compound & space group & functional & remark & net magnetic moment [μB/atom] \\
\hline
tetragonal RbCuMnSe2 & I-4m2 & r2SCAN & - & 0.00 \\
monoclinic Ni2InAlO5 & Cm & r²SCAN+U & - & 0.06 \\
Sn3O4 & P21/c & r²SCAN+rVV10 & - & 0.00 \\
tetragonal Ti3OsIr & P4mm & r2SCAN & - & 0.00 \\
ScVWO7 & P213 & r²SCAN+rVV10 & - & 0.00 \\
BiGeRuO7 & Cc & r²SCAN+rVV10 & - & 0.00 \\
tetragonal Eu3Dy2Si3 & I422 & r2SCAN & 4f moments left out & 0.88 \\
monoclinic Ge2WO7 & P21/c & r²SCAN+rVV10 & - & 0.00 \\
orthorhombic Ag2NiF4 & Pbam & HSE06 & the magnetic order is undecided & 0.00 \\
orthorhombic MgGa2GeN4 & Pnma & r2SCAN & - & 0.00 \\
PtGaTaTe5 & Cm & r²SCAN+rVV10 & - & 0.00 \\
CuNb2Br2F12 & P-1 & rev-vdW-DF2 & the magnetic order is undecided & 0.05 \\
triclinic NbFe2C2 & P-1 & r²SCAN+rVV10 & - & 0.00 \\
orthorhombic CuIn2Si2N5 & Pbcm & r2SCAN & - & 0.00 \\
rhombohedral CaAgSe2 & R-3m & r2SCAN & - & 0.00 \\
tetragonal TiTa2FeCoGeC3 & P4mm & PBEsol & - & 0.00 \\
orthorhombic VPdSi & Pnma & PBEsol & - & 0.00 \\
monoclinic Ga2GeTe4 & C2 & r²SCAN+rVV10 & - & 0.00 \\
wurtzite beryllium telluride & P63mc & r²SCAN+rVV10 & - & 0.00 \\
trigonal magnesium hexafluorosilicate & P-31c & r2SCAN & - & 0.00 \\
triclinic Cs5KCd2O4(NO3)2 & P-1 & r2SCAN & - & 0.00 \\
triclinic CuCoScF7 & P-1 & r²SCAN+U & - & 0.20 \\
CaF2 & I41/amd & r2SCAN & - & 0.00 \\
cubic Ti7VRu16Ge8 & Fm-3m & r2SCAN & - & 0.03 \\
trigonal SnSi6 & P-3m1 & r2SCAN & - & 0.00 \\
ScNbO3 & Pca21 & r2SCAN & - & 0.00 \\
rhombohedral CuCoInO4 & R3m & r²SCAN+U & - & 0.04 \\
tetragonal Co5Al4 & I4/mmm & r2SCAN & the magnetic order is undecided & 0.32 \\
triclinic Na9Tl3NiCo7W6O32 & P1 & r²SCAN+U & - & 0.00 \\
orthorhombic PdTiO2 & Pmma & r²SCAN+U+rVV10 & the magnetic order is undecided & 0.04 \\
hexagonal TaMoCrC & P63mc & r2SCAN & - & 0.00 \\
Cu8Bi & C2/m & r2SCAN & - & 0.00 \\